First-principles data

At the PBEsol level, CaCo4As2 (space group No. 136) shows a total magnetic moment per atom of 0.15 Bohr magnetons per atom.
According to HSE06, NbCoAl5 (space group No. 123) has an electronic DOS in a window of about ±0.4 eV centered on the Fermi energy of 0.351 states/eV per atom.
According to r2SCAN+rVV10, Ti3Nb2Al2(10-11) (space group No. 166) (7.6 Å slab) has an electronic DOS in a window of about ±0.2 eV centered on the Fermi energy of 1.250 states/eV per atom.
According to PBEsol+SOC, BaYCo4P4(101) (space group No. 123) (3.5 Å slab) has an electronic DOS in a window of about ±0.2 eV centered on the Fermi energy of 0.871 states/eV per atom, a highest spin magnetic moment among all atomic sites of 0.597 Bohr magnetons and a max. abs. orbital moment on a single atom of 0.057 Bohr magnetons.
At the BEEF-vdW level, a neutral Au vacancy in Au2In6Sn (space group No. 164) (supercell size: 36 atoms) shows an electronic DOS in a window of about ±0.4 eV centered on the Fermi energy of 0.377 states/eV per atom.
According to LDA, a neutral Se-on-Sb antisite (site 2 of 2) in Ge3Sb2Se2Te4 (space group No. 8) (relative to the pure elements, supercell of 33 atoms) (remark: doubtful: it includes the strain energy of another functional's geometry) has a formation enthalpy of 0.94 eV.
At the PBEsol level, Sn at the Ga position (site 3 of 4) in Mg2ZnGa9 (space group No. 123) (1-in-18 replacement) shows a ΔE_sub of 0.16 eV.
At the r²SCAN level, W at the Ti position in Ti3Se4 (space group No. 176) (1-in-12 replacement) (remark: doubtful: the average over energy may be far from the value at the Fermi level itself, and can even change the other way) shows an electronic DOS in a window of about ±0.4 eV centered on the Fermi energy of 0.594 states/eV per atom.
According to SCAN, the (100) surface of Fr2AsOF5 (space group I4mm) (6.4 Å film) has an E_vac − E_CBM of 1.80 eV.
According to HSEsol, a two-dimensional crystal of AuGaBrI3 (space group No. 1) (1L nanosheet) has a computed smallest direct gap of 3.370 eV.
According to PBEsol, Ti3Ru3Ir2PtSn3 (space group Imm2) has a V/N of 15.5 Å^3/atom.
According to r²SCAN, Ni2SnAs (space group Pmmn) has an a-axis lattice constant of 3.737 Å, a b lattice parameter of 5.067 Å, a c of 6.509 Å, a theoretical density of 8.382 g/cc, an average nearest-neighbour interatomic distance of 2.439 Å and a minimum interatomic distance of 2.379 Å.